DFT results

Cu₂P (Fm3̄m) / r2SCAN / elastic shear modulus: 50.5 GPa / Young's modulus E: 134 GPa / Poisson's ratio: 0.33 / ρ_calc: 6.50 g cm⁻³ / K: 132 GPa / elastic anisotropy index Aᵁ: 0.25 [experiment: Cu2P (phase not stated): density = 6.4 g/cm³]